RPBE ΔSCF on r²SCAN+rVV10 geometries run on clean Ru(0001), surface Ru atom (bonded to H and 9 Ru, and to C of the adsorbate; 0.1 Å above the adsorbate-free surface's top heavy atom) beside the adsorbed product of the step NMe2* → MeN=CH2* + H* (earlier: NMe2 is adsorbed alone), at a coverage of 0.99/nm² (remark: its lab check passed, but had no case like this; the product may have lower forms) finished: Ru 3d5/2 BE (vs. E_F, one-point calibration to experiment) = 279.75 eV, ΔBE(Ru 3d5/2) vs. the substrate peak = -0.25 eV
r²SCAN ΔSCF on r²SCAN+rVV10 geometries run on pristine RuAl (110) facet, surface Ru atom (bonded to H, 6 Al and 4 Ru; level with the adsorbate-free surface's top heavy atom) beside reacted dicobalt hexacarbonyl tert-butylacetylene (split into C10H9Co2O4 (on Al and Ru), 2 × CO (on Ru) and H (on Ru)), at a coverage of 1.00/nm² (remark: its lab check passed, but had no case like this; its calibration, in a metal, may not carry over; other products may be lower) finished: Ru 3d5/2 BE (vs. E_F, one-point calibration to experiment) = 278.57 eV